DFT results

Crystal; Symmetry; System; Method; Remark; Result
cubic wolfram; Im-3m; Ge randomly substituted for W, N_defects/N_sites = 3.0/100; DFT (PBEsol); -; DOS at E_F 0.44 states/(eV atom)
tetragonal diplatinum silicide; I4/mmm; free-standing [110] nanowire (d = 0.46 nm), 6-atom Pt4Si2 repeat unit; PBEsol + non-self-consistent spin-orbit coupling on rescaled r2SCAN geometries; partly reconstructed from the ideal cut; DOS at E_F 0.377 states/(eV atom)
orthorhombic Al2Ti; Cmmm; anti-site disordering, Bragg–Williams order parameter 0.74, with 1 for perfect order and 0 for complete disorder, initialized ferromagnetically; LDA on PBEsol geometries; relaxed without spin; "DOS at E_F 0.62 states/(eV atom); energy per atom relative to the perfect crystal 0.109 eV per atom"
tetragonal ditungsten nitride; I4_1/amd; free-standing [110] nanowire (d = 0.78 nm), 24-atom W16N8 repeat unit; PBEsol + non-self-consistent spin-orbit coupling on rescaled r2SCAN geometries; "partly reconstructed from the ideal cut; functionals differ widely on its moments; its moments gain little, and may vanish with more k-points; run without spin, though it may be magnetic"; DOS at E_F 0.615 states/(eV atom)
cubic elemental rhodium; Fm-3m; Ti randomly substituted for Rh, N_defects/N_sites = 5.8/100; DFT (PBEsol); -; DOS at E_F 1.2 states/(eV atom)
tetragonal Al3Hf; I4/mmm; freestanding 1.41-nm-thick (112)-oriented thin film, Al3Ti-type (D0₂₂), slab of 6 atomic layers; PBEsol + non-self-consistent spin-orbit coupling on rescaled r2SCAN geometries; -; DOS at E_F 0.436 states/(eV atom)
amorphous phase of Co50W50; -; melt-quenched, aligned starting moments; LDA on PBEsol geometries; a learned potential made the glass; DOS at E_F 1.1 states/(eV atom)
amorphous phase of W45Si30C25; -; melted and then quenched; LDA on PBEsol geometries; "some light atoms bonded to each other; not fully relaxed; a learned potential made the glass"; DOS at E_F 0.39 states/(eV atom)
cubic cobalt monoaluminide; Pm-3m; free-standing [110] nanowire (d = 1.74 nm), 84-atom Al42Co42 repeat unit; DFT (PBEsol); -; DOS at E_F 0.570 states/(eV atom)
cubic Al2Sc; Fd-3m; freestanding 1.53-nm-thick (111)-oriented thin film, atomic layers: 13, termination: Al on Sc (both surfaces), as-cut outer layer spacing: 1.64 Å; PBEsol on rescaled r2SCAN geometries; -; DOS at E_F 0.500 states/(eV atom)
orthorhombic nickel monosilicide; Pnma; freestanding 3-nm-thick (010)-oriented thin film, 18 atomic planes, ordered array of 3.5 N adatoms per nm² on the upper surface; DFT (r2SCAN); -; density of states at the Fermi energy per conductor atom 0.252 states/(eV atom)
cubic molybdenum; Im-3m; Ru randomly substituted for Mo, N_defects/N_sites = 3.0/100; LDA on PBEsol geometries; -; DOS at E_F 0.69 states/(eV atom)
tetragonal copper dialuminide; I4/mcm; Mg randomly substituted for Al, c = 2.9/100 per lattice site, or 4% relative to Al sites only; r2SCAN on PBEsol geometries; -; DOS at E_F 0.32 states/(eV atom)
amorphous phase of Ru54Si36N10; -; melted and then quenched; LDA on PBEsol geometries; a learned potential made the glass; DOS at E_F 0.61 states/(eV atom)
cubic hafnium(III) nitride; Fm-3m; free-standing [110] nanowire (d = 0.6 nm), 8-atom Hf4N4 repeat unit; DFT (r2SCAN); "magnetic here, unlike the bulk, perhaps spuriously; another spin state competes"; DOS at E_F 0.112 states/(eV atom)
hexagonal vanadium disilicide; P6_222; freestanding 0.41-nm-thick (10-11)-oriented thin film, 9-atomic-layer slab with two Si-terminated surfaces, each cleaved 0.60 Å above the underlying Si layer; DFT (r2SCAN); magnetic here, unlike the bulk, perhaps spuriously; DOS at E_F 0.407 states/(eV atom)
amorphous phase of Co35Ti65; -; melt-quenched, aligned starting moments; LDA on PBEsol geometries; a learned potential made the glass; DOS at E_F 1.2 states/(eV atom)
tetragonal Ru2Al3; I4/mmm; free-standing [100] nanowire (d = 1.34 nm), 32-atom Al19Ru13 repeat unit; RPBE on rescaled r2SCAN geometries; "its moments gain little, and may vanish with more k-points; another spin state competes"; DOS at E_F 0.482 states/(eV atom)
cubic ruthenium monoaluminide; Pm-3m; freestanding 1.12-nm-thick (111)-oriented thin film, thickness 13 atomic layers, two Al-terminated surfaces, plus an ordered top-side F adlayer, areal density 6.5 at./nm²; RPBE on rescaled r2SCAN geometries; -; density of states at the Fermi energy per conductor atom 1.00 states/(eV atom)
Ta2N; P-3m1; free-standing 0.47 nm thick (01-11) film, 6 atomic layers, both faces Ta-terminated and cut 0.18 Å above the next N layer; DFT (r2SCAN); -; DOS at E_F 0.632 states/(eV atom)
orthorhombic titanium disilicide; Fddd; Co randomly substituted for Ti, c = 11.9/100 per lattice site, or 36% relative to Ti sites only; DFT (PBEsol); -; DOS at E_F 0.40 states/(eV atom)
cubic gold dialuminide; Fm-3m; free-standing [100] nanowire (d = 0.59 nm), 9-atom Al6Au3 repeat unit; PBEsol on rescaled r2SCAN geometries; "partly reconstructed from the ideal cut; run without spin, though it may be magnetic"; DOS at E_F 0.847 states/(eV atom)
TaN; Fm-3m; free-standing 0.65 nm diameter [111] nanowire, 24 atoms per repeat, as Ta12N12; PBEsol on rescaled r2SCAN geometries; "partly reconstructed from the ideal cut; functionals differ widely on its moments"; broadened density of states at the Fermi level (E_F in the band gap) 0.0238 states/(eV atom)
cubic trinickel aluminide; Pm-3m; anti-site disordering, Bragg–Williams order parameter 0.49, with 1 for perfect order and 0 for complete disorder, initialized ferromagnetically; r2SCAN on PBEsol geometries; "any ferromagnetism of this host is weak, and may not be real; this functional tends to overestimate metals' moments"; "DOS at E_F 0.79 states/(eV atom); energy per atom relative to the perfect crystal 0.101 eV per atom"